{"compound": "P substituting for Si at the coincidence interface of Pnma NiSi(010) with Ta-terminated WC-type TaN(0001)", "system": "most open Si site, solute density 1/1.42 nm⁻², coincidence cell 5:19, twist 7.4°, ε(TaN) = 3.5%, -3%", "method": "r²SCAN", "remark": "not checked against measurements; an idealized interface, with no sites tried inside the TaN", "segregation energy from a substitutional site in bulk NiSi (negative if bound) [eV]": -0.01}
{"compound": "Al_Si substitutional defect at the (111) twin boundary in MnP-type NiSi", "system": "A = 1.14 nm² per solute", "method": "r²SCAN", "remark": "not checked against measurements", "segregation energy from a substitutional site in bulk NiSi (negative if bound) (most stable site) [eV]": 0.08}